Computed values

We ran DD-PBE0 on HSE06 geometries on Al substituting for Zr neighboring W substituting for Hf in ordered Hf0.5Zr0.5O2 (space group Pc) (polar orthorhombic phase, Hf and Zr in alternate (001) planes, charge -3, spin 1, about C1 symmetry, nucleus: W with 6 O at 2.09 to 2.26 Å and 1 Zr at 2.77 Å, part of the defect and with the most spin) (remark: transition-metal guests' couplings missed their lab check; the orbital term is left out, and may be large; the isotropic part lacks core polarization) and found that its axial ¹⁸³W hyperfine coupling b (A∥ = a + 2b) is 6.53 MHz.